- La3Ni2Au [P4/mmm, no. 123]: HSE density of states N(E) averaged over approximately EF ± 0.2 eV 0.728 states/eV per atom, Hill shear modulus 16.29 GPa, aggregate Young's modulus Y (VRH) 45.17 GPa, single-crystal elastic constant C11 105.8 GPa, single-crystal elastic constant C12 42.92 GPa, single-crystal elastic constant C13 47.62 GPa
- InRhPdZn [F-43m, no. 216], keeping the CdRhPdZn lattice: LDA (VWN) density of states N(E) averaged over approximately EF ± 0.2 eV 0.494 states/eV per atom, average electron speed at the Fermi level 5.314 10⁵ m/s
- TiZr3Ga2 [Fmm2], on the lattice of HfZr3Ga2: HSE12 density of states N(E) averaged over approximately EF ± 0.2 eV 0.795 states/eV per atom
- ordered Hf0.5Zr1.5Pd [P4mm, no. 99], at p = 8 GPa: r²SCAN density of states N(E) averaged over approximately EF ± 0.2 eV 0.597 states/eV per atom
- NbCu2 [P6/mmm], on the lattice of NbAu2: r2SCAN+rVV10 density of states N(E) averaged over approximately EF ± 0.2 eV 0.374 states/eV per atom, average electron speed at the Fermi level 4.181 10⁵ m/s
- Ag2CuAl3 [Cmmm, no. 65], keeping the Ru2CuAl3 lattice: HSE density of states N(E) averaged over approximately EF ± 0.2 eV 0.221 states/eV per atom
- 211 MAX phase Ti2AlC: r²SCAN density of states N(E) averaged over approximately EF ± 0.2 eV 0.333 states/eV per atom
- V2PtSi2 [Immm, no. 71], keeping the V2NiSi2 lattice: GGA-PBEsol density of states N(E) averaged over approximately EF ± 0.2 eV 0.518 states/eV per atom
- ordered RhSn1.5Ge0.5 [Fmm2, no. 42], keeping the Rh2InSn3 lattice: TPSS density of states N(E) averaged over approximately EF ± 0.2 eV 0.431 states/eV per atom
- Ca4Au [Pm-3m, no. 221], keeping the Ca4Ni lattice: MS2 density of states N(E) averaged over approximately EF ± 0.2 eV 0.919 states/eV per atom
- Hf3Sn [Pm-3n, no. 223]: MS2 density of states N(E) averaged over approximately EF ± 0.2 eV 1.220 states/eV per atom
- La2IrGaSb [P4/mmm, no. 123], keeping the La2CoGaSb lattice: r²SCAN density of states N(E) averaged over approximately EF ± 0.2 eV 0.398 states/eV per atom